Computed values

- Pb3S2Br2 [C2/m]: DFT-LDA mean electron mass 0.30 electron masses
- SrPb2O2Cl2 [C2/m], free-standing 2D crystal, 3 layers thick: DFT-LDA mean electron mass 0.53 electron masses
- thortveitite-type Cd2V2O7: MVS mean electron mass 1.60 electron masses
- KCdBiCl6 [P312]: vdW-DF3-opt1 mean electron mass 1.06 electron masses
- orthorhombic SiP2 [Pnma]: HISS mean electron mass 0.51 electron masses
- Cs2CdF4 [I4/mmm]: hybrid DFT (HSE06) mean electron mass 0.47 electron masses
- MgHgPbSiP4 [I-4]: HLE17 mean electron mass 0.12 electron masses
- 2H-WS2 [P63/mmc]: GLLB-SC mean electron mass 0.56 electron masses
- AgCd2BSe4 [I-4]: revTPSS mean electron mass 0.08 electron masses
- ordered MgSe0.25Te0.75 [Amm2]: DFT (PBEsol) mean electron mass 0.20 electron masses
- Ba3WO6 [C2/m]: DFT (r2SCAN) mean electron mass 0.76 electron masses
- Ti2N2S [Cmc21]: DFT-LDA mean electron mass 0.97 electron masses
- BaAlGaO4 [P63]: DFT (r2SCAN) mean electron mass 0.43 electron masses
- GeO [Pca21], free-standing 2D crystal, number of layers: 1: HSEsol mean electron mass 0.90 electron masses
- SnPS3 [R-3]: r²SCAN+rVV10 mean electron mass 0.98 electron masses
- W2S3Te [C2/m], sheet, 4 layers: HISS mean electron mass 0.49 electron masses
- MgGa2Se2Te2 [C2]: mTASK mean electron mass 0.45 electron masses
- ordered Ba0.5Ca1.5ZnNSb [Pm]: DFT (r2SCAN) mean electron mass 0.82 electron masses
- RbAlSe2 [C2/c]: TASK mean electron mass 0.72 electron masses
- Li2TlI2Cl [I-42m]: DFT (PBEsol) mean electron mass 0.42 electron masses
- Fr2AsOF5 [I4mm]: TASK mean electron mass 1.22 electron masses
- Sr2PbF6 [Immm]: DFT (PBEsol) mean electron mass 0.86 electron masses
- Ba2GaSnAs [P21/m]: HSE12 mean electron mass 0.39 electron masses
- ZrSSe [P2/m], free-standing 2D crystal, 4 layers thick: HISS mean electron mass 0.42 electron masses
- FrLuSe2 [R-3m]: optB86b-vdW mean electron mass 0.43 electron masses
- B1 BaO: rev-vdW-DF2 mean electron mass 0.50 electron masses [measured: BaO (phase not stated): electron mass = 0.86 m_e (500 to 700 K, polaron, Hall mobility)]
- Be6SeS5 [P31m]: rev-vdW-DF2 mean electron mass 0.56 electron masses
- TiS3 [Cmcm], free-standing 2D crystal, 2 layers thick: HISS mean electron mass 0.54 electron masses
- Rb4CdP2 [R-3m]: DFT (r2SCAN) mean electron mass 0.28 electron masses
- NaHgPS4 [I-4]: DFT (PBEsol) mean electron mass 0.43 electron masses
- K2LiScCl6 [I4/m]: MS0 (remark: doubtful) mean electron mass 3.57 electron masses
- Cu2ZnBr4 [I-42m]: EV93 mean electron mass 0.32 electron masses